aluminium arsenide (AlAs), Bi(As) center, with 3.7% bismuth
functional: HSE06
lattice constant a: 5.706 Å
mean distance from the doped site to its 4 nearest neighbours: 2.639 Å
change in volume per atom: 1.276 %

TaTiFe (Imma)
functional: r2SCAN
lattice constant a: 5.209 Å
lattice constant b: 4.971 Å
lattice constant c: 6.966 Å
density: 10.48 g/cm³
mean distance to the nearest neighbour: 2.621 Å
mean distance from Ti to its 6 nearest neighbours: 2.538 Å

CaIrFeGe₂ (I4̄m2), Cu(Fe) center, site fraction 1/5
functional: r2SCAN
lattice constant a: 4.063 Å
lattice constant c: 10.65 Å
mean distance from the doped site to its 4 nearest neighbours: 2.434 Å
change in volume per atom: -0.002 %

digallium pentatelluride (Ga₂Te₅) (I4/m), Pb(Ga) center, site fraction 1/16
functional: r2SCAN
lattice constant a: 8.153 Å
lattice constant c: 6.990 Å
mean distance from the doped site to its 4 nearest neighbours: 2.996 Å
change in volume per atom: 1.153 %

Np₂Se₅ (P4₂/nmc), Sb(Se) center (4-fold site), with 10% antimony
functional: PBEsol
lattice constant a: 5.480 Å
mean distance from the doped site to its 4 nearest neighbours: 2.947 Å
change in volume per atom: 2.194 %

Np₂Ni₂In (P4/mbm), Sn(In) center, site fraction 1/6
functional: PBEsol
remark: not the ground state
lattice constant a: 6.984 Å
lattice constant c: 3.768 Å
mean distance from the doped site to its 4 nearest neighbours: 2.741 Å
change in volume per atom: 0.008 %

Li₂BeSiTe₄ (I4̄), Na(Li) center (site 1 of 2), site fraction 1/8
functional: r2SCAN
lattice constant a: 6.405 Å
lattice constant c: 10.96 Å
mean distance from the doped site to its 4 nearest neighbours: 2.917 Å
change in volume per atom: 2.017 %

La₄RuSn (C2/c), Sr(La) center (next to 8 La, 2 Ru and 2 Sn), site fraction 1/16
functional: r2SCAN
remark: doubtful: the cells may differ in a second way, such as a distortion that only some of them made, so their differences needn't come from the stated change
lattice constant a: 9.155 Å
lattice constant b: 14.58 Å
lattice constant c: 6.423 Å
change in volume per atom: 1.326 %

V₂W₄CN₅ (P3m1), S(N) center (site 5 of 5), with 20% sulfur
functional: r2SCAN
lattice constant a: 2.861 Å
lattice constant c: 17.56 Å
mean distance from the doped site to its 6 nearest neighbours: 2.515 Å
change in volume per atom: 6.738 %

Ti₂SnPtS₈ (P3m1)
functional: r2SCAN+rVV10
lattice constant a: 3.518 Å
lattice constant c: 22.74 Å

HfZr₂TaSe₈ (P2/m)
functional: r2SCAN+rVV10
lattice constant a: 6.413 Å
lattice constant b: 3.694 Å
lattice constant c: 12.40 Å

MgTiTa (P4/nmm), Al(Mg) center, with 25% aluminum
functional: r2SCAN
lattice constant a: 3.284 Å
lattice constant c: 10.37 Å
mean distance from the doped site to its 13 nearest neighbours: 3.080 Å
change in volume per atom: -2.984 %

MgTiPdIn (P4mm)
functional: r2SCAN
lattice constant a: 3.100 Å
lattice constant c: 7.562 Å

Nb2Pd (I4/mcm)
functional: r2SCAN
lattice constant a: 6.372 Å
lattice constant c: 5.151 Å
density: 9.279 g/cm³
mean distance to the nearest neighbour: 2.664 Å
shortest distance between two atoms: 2.576 Å

Ta₂CSeTe (P3m1), N(C) center, site fraction 1/7
functional: r2SCAN+D3(BJ)
lattice constant a: 3.366 Å
lattice constant c: 9.305 Å
mean distance from the doped site to its 6 nearest neighbours: 2.257 Å
change in volume per atom: -0.143 %

A15 Ta3Au (Pm-3n), V substituting for Au, 6.25% V
functional: r2SCAN
lattice constant a: 5.208 Å
mean distance from the doped site to its 12 nearest neighbours: 2.823 Å
change in volume per atom: -0.149 %

CaZnAl (C2/m), Mg(Zn) center, site fraction 1/12
functional: r2SCAN
lattice constant a: 9.656 Å
lattice constant b: 5.598 Å
lattice constant c: 5.598 Å
mean distance from the doped site to its 6 nearest neighbours: 2.856 Å
change in volume per atom: 1.510 %

Ga₂PbBr₆ (R3)
functional: r2SCAN+D3(BJ)
lattice constant a: 6.861 Å
lattice constant c: 22.06 Å
density: 4.576 g/cm³
mean distance to the nearest neighbour: 2.466 Å
mean distance from Ga to its 4 nearest neighbours: 2.391 Å

CaRu₆P₄ (P6̄m2), Se(P) center (9-fold site), site fraction 1/12
functional: r2SCAN
lattice constant a: 6.962 Å
lattice constant c: 3.686 Å
mean distance from the doped site to its 9 nearest neighbours: 2.490 Å
change in volume per atom: 1.080 %

MgCd₃Hg₂Te₆ (P3m1), In(Cd) center (site 1 of 3), site fraction 1/9
functional: r2SCAN
lattice constant a: 4.661 Å
lattice constant c: 22.62 Å
mean distance from the doped site to its 4 nearest neighbours: 2.897 Å
change in volume per atom: 0.983 %

MgVO₃ (Cmcm), Au(Mg) center, site fraction 1/6
functional: HSE06
lattice constant a: 5.311 Å
lattice constant b: 10.19 Å
lattice constant c: 5.198 Å
mean distance from the doped site to its 5 nearest neighbours: 2.527 Å
change in volume per atom: 1.761 %

potassium magnesium trichloride (KMgCl₃) (P4/mbm), Se(Cl) center (4-fold site), site fraction 1/24
functional: HSE06
lattice constant a: 6.968 Å
lattice constant c: 5.097 Å
mean distance from the doped site to its 2 nearest neighbours: 2.621 Å
change in volume per atom: 1.159 %

La₂Ir₄AsP₃ (P4̄m2)
functional: r2SCAN
lattice constant a: 4.221 Å
lattice constant c: 9.759 Å

Rh₃Co₇ (Cm), Ag(Rh) center (next to 10 Co and 2 Rh), site fraction 1/9
functional: r2SCAN
lattice constant a: 4.482 Å
lattice constant b: 12.96 Å
lattice constant c: 4.115 Å
mean distance from the doped site to its 12 nearest neighbours: 2.605 Å
change in volume per atom: 0.798 %

W₃MoSi₈ (Cmmm)
functional: r2SCAN
lattice constant a: 6.428 Å
lattice constant b: 15.61 Å
lattice constant c: 3.210 Å

TiCoPdGa (F4̄3m), Hg(Ga) center, site fraction 1/8
functional: PBEsol
remark: doubtful
lattice constant a: 6.011 Å
mean distance from the doped site to its 8 nearest neighbours: 2.710 Å
change in volume per atom: 1.570 %

Y₃Si₄ (Cmcm), Ge(Si) center (next to 2 Si), site fraction 1/16
functional: PBEsol
lattice constant a: 3.934 Å
lattice constant b: 10.43 Å
lattice constant c: 13.58 Å
mean distance from the doped site to its 2 nearest neighbours: 2.506 Å
change in volume per atom: 0.431 %

ZrNb₂MoS₈ (P3m1), Cr(Nb) center (site 1 of 2), site fraction 1/6
functional: rVV10
lattice constant a: 3.377 Å
lattice constant c: 24.58 Å
mean distance from the doped site to its 6 nearest neighbours: 2.424 Å
change in volume per atom: -1.073 %

Pb₂AlTaO₆ (Fm3̄m)
functional: PBEsol
lattice constant a: 7.828 Å

WPd₂ (Immm)
functional: r2SCAN
lattice constant a: 2.753 Å
lattice constant b: 3.938 Å
lattice constant c: 8.206 Å

SnGe₇SeTe₇ (P1)
functional: PBEsol
lattice constant a: 4.168 Å
lattice constant b: 7.389 Å
lattice constant c: 14.45 Å

Mg3ZnIn (C2/m)
functional: PBEsol
lattice constant a: 9.998 Å
lattice constant b: 4.412 Å
lattice constant c: 9.322 Å
density: 4.094 g/cm³
mean distance to the nearest neighbour: 2.815 Å
β of the conventional cell: 93.00 °